Calculated properties

| crystal | space group | system | theory | result |
|---|---|---|---|---|
| SrO (10-11) surface | P63/mmc | 14.9 Å film | N12-SX | E_vac − E_VBM 5.09 eV |
| Pb2SrTe3 | P-3m1 | - | MACE-MPA-0 (machine-learned potential) | average volume per atom 36.5 A^3/atom |